Computed values

Crystal; System; Method; Remark; Transition level above valence band of amorphous InGaZnO4 (+2/+1) [eV]
missing O atom with N added, near the boundary of amorphous SiO2 on amorphous InGaZnO4 (model 2); distance from interface 2 into the amorphous InGaZnO4: 1.3 Å; HISS; "one site in one model; a metastable level in HSE06; the glass itself may hold the carrier; the defect moves or rebonds away from this site; includes a wider rearrangement of the stack; the same calculation in HSE06 missed its lab check"; 2.80